We ran hybrid DFT (HSE06) on GaAlBAs2P [C2, no. 5] and found that its alloy formation enthalpy from the Imm2 parent compounds GaAlBP3 and GaAlBAs3 is 9.999 meV/atom.